First-principles data

At the r2SCAN+rVV10 level, InNaTe2 [Ibam] shows a density of 5.27 g/cm³ and a cohesive energy of 2.93 eV/atom.